Simulation summary

1. thermal ALD of NiAl on Al/Ni-terminated NiAl(110) from Ni(CH2CHCH2)Cp, then AlCl3, then H2, doses: 10 Pa for 2 s then 100 Pa for 10 s then 100 Pa for 10 s, with 5 s purges: a mean-field microkinetic model on optB88-vdW//rev-vdW-DF2 (worse than guessing on published processes) (remark: this model missed its lab check; the model has no sink for the precursor's carbon, so any that stays limits growth; self-limited growth, off the film's composition) net Al growth per cycle (300 °C) 0.11 atoms/nm², net Ni growth per cycle (300 °C) 0.32 atoms/nm², net Al growth per cycle (400 °C) 0.14 atoms/nm², net Ni growth per cycle (400 °C) 0.43 atoms/nm²
2. IrAl growth by thermal ALD on mixed Al/Ir-terminated IrAl(110) with the pulse sequence Ir(acac)(CO)₂–AlCl₃–H₂, doses: 10 Pa for 2 s then 100 Pa for 10 s then 100 Pa for 10 s, with 5 s purges, acac: acetylacetonate: a mean-field microkinetic model on optB88-vdW//rev-vdW-DF2 (worse than guessing on published processes) (remark: this model missed its lab check; growth from the precursor alone may be false; the model has no sink for the precursor's carbon, so any that stays limits growth; self-limited growth, off the film's composition, with solid Al2O3 favoured) net Al growth per cycle (200 °C) 0.00 atoms/nm², net Ir growth per cycle (200 °C) 1.9 atoms/nm², net Al growth per cycle (300 °C) 0.58 atoms/nm², net Ir growth per cycle (300 °C) 2.5 atoms/nm²
3. thermal ALD of RhAl on Al/Rh-terminated RhAl(110) from Rh(Me-amd)(CO)2, then Al(CH3)3, then H2, doses: 10 Pa for 2 s then 100 Pa for 10 s then 100 Pa for 10 s, with 5 s purges, Me-amd: N,N'-dimethylacetamidinate: a mean-field microkinetic model on optB88-vdW//rev-vdW-DF2 (worse than guessing on published processes) (remark: this model missed its lab check; growth from the precursor alone may be false; the precursor already loosens a ligand as it lands; the model has no sink for the precursor's carbon, so any that stays limits growth; unlimited, CVD-like growth from an endless supply of gas, off the film's composition, with solid C favoured) net Al growth per cycle (400 °C) 1600 atoms/nm², net Rh growth per cycle (400 °C) 16000 atoms/nm²
4. thermal ALD of CoAl on Al/Co-terminated CoAl(110) from Co(iPr-dad)2, then Al(CH3CH(CH2)CH3)3, doses: 10 Pa for 2 s then 100 Pa for 10 s, with 5 s purges, iPr-dad: 1,4-diisopropyl-1,4-diazabutadiene: a mean-field microkinetic model on optB88-vdW//rev-vdW-DF2 (worse than guessing on published processes) (remark: this model missed its lab check; the model has no sink for the precursor's carbon, so any that stays limits growth; no growth of CoAl, with solid C favoured; that may be false, as this functional puts deposition too far uphill) net Al growth per cycle (400 °C) 0.00 atoms/nm², net Co growth per cycle (400 °C) 0.00 atoms/nm²
5. thermal ALD of RuAl on Al-terminated RuAl(100) from RuCp2, then Al(CH3)3, doses: 10 Pa for 2 s then 100 Pa for 10 s, with 5 s purges: a mean-field microkinetic model on optB88-vdW//rev-vdW-DF2 (worse than guessing on published processes) (remark: this model missed its lab check; the model has no sink for the precursor's carbon, so any that stays limits growth; the cycles deposit an excess of the co-reactant's metal, with solid C favoured; the co-reactant alone keeps depositing its own metal) net Al growth per cycle (400 °C) 2.8 atoms/nm², net Ru growth per cycle (400 °C) 0.00 atoms/nm²
6. thermal ALD of CuAl2 on Al-terminated θ-CuAl2(001) from Cu(hfac)2, then Al(C2H5)3, doses: 10 Pa for 2 s then 100 Pa for 10 s, with 5 s purges, hfac: hexafluoroacetylacetonate: a mean-field microkinetic model on RPBE//rev-vdW-DF2 (worse than guessing on published processes) (remark: this model missed its lab check; the precursor already loosens a ligand as it lands; the model has no sink for the precursor's carbon, so any that stays limits growth; saturation is unsure, as dense layers rebuild the surface; no growth of CuAl2, with solid Al2O3 favoured; that may be false, as this functional puts deposition too far uphill) net Al growth per cycle (100 °C) 0.00 atoms/nm², net Cu growth per cycle (100 °C) 0.00 atoms/nm², net Al growth per cycle (200 °C) 0.00 atoms/nm², net Cu growth per cycle (200 °C) 0.00 atoms/nm²
7. TiF₄/purge/Al(CH₃)₂Cl/purge/H₂/purge thermal ALD cycle for TiAl on γ-TiAl(110) (Al-terminated), doses: 10 Pa for 2 s then 100 Pa for 10 s then 100 Pa for 10 s, with 5 s purges: a mean-field microkinetic model on optB88-vdW//rev-vdW-DF2 (worse than guessing on published processes) (remark: this model missed its lab check; saturation is unsure, as dense layers rebuild the surface; no growth of TiAl, with solid TiC favoured; that may be false, as this functional puts deposition too far uphill) net Al growth per cycle (200 °C) 0.00 atoms/nm², net Ti growth per cycle (200 °C) 0.00 atoms/nm²
8. Al₃Ti-on-Al₃Ti(110) thermal ALD (Al-terminated starting surface, TiF₄ pulse then AlH(CH₃)₂ pulse), doses: 10 Pa for 2 s then 100 Pa for 10 s, with 5 s purges: a mean-field microkinetic model on r2SCAN+rVV10//rev-vdW-DF2 (worse than guessing on published processes) (remark: this model missed its lab check; saturation is unsure, as dense layers rebuild the surface; no growth of Al3Ti, with solid TiC favoured; that may be false, as this functional puts deposition too far uphill; the co-reactant alone keeps depositing its own metal; not yet steady) net Al growth per cycle (100 °C) 0.083 atoms/nm², net Ti growth per cycle (100 °C) 0.043 atoms/nm²
9. thermal atomic layer deposition of Al₃Sc on Al/Sc-terminated Al₃Sc(111) using Sc(Me-amd)3 followed by AlI₃ and then H₂, doses: 10 Pa for 2 s then 100 Pa for 10 s then 100 Pa for 10 s, with 5 s purges, Me-amd: N,N'-dimethylacetamidinate: a mean-field microkinetic model on RPBE//rev-vdW-DF2 (worse than guessing on published processes) (remark: this model missed its lab check; the precursor already loosens a ligand as it lands; the model has no sink for the precursor's carbon, so any that stays limits growth; saturation is unsure, as dense layers rebuild the surface; etching; that may be false, as this functional puts deposition too far uphill; the amount may depend on the film's assumed reach) net Al growth per cycle (300 °C) -11 atoms/nm², net Sc growth per cycle (300 °C) -3.8 atoms/nm², net Al growth per cycle (400 °C) -11 atoms/nm², net Sc growth per cycle (400 °C) -3.8 atoms/nm²
10. Al₃Ta-on-Al₃Ta(110) thermal ALD (Al-terminated starting surface, Ta(CH₃O)₅ pulse then AlH(CH₃)₂ pulse), doses: 10 Pa for 2 s then 100 Pa for 10 s, with 5 s purges: a mean-field microkinetic model on RPBE//rev-vdW-DF2 (worse than guessing on published processes) (remark: this model missed its lab check; the model has no sink for the precursor's carbon, so any that stays limits growth; saturation is unsure, as dense layers rebuild the surface; growth, off the film's composition, with solid Al2O3 favoured; the co-reactant alone keeps depositing its own metal; not yet steady) net Al growth per cycle (200 °C) 1.6 atoms/nm², net Ta growth per cycle (200 °C) 0.18 atoms/nm²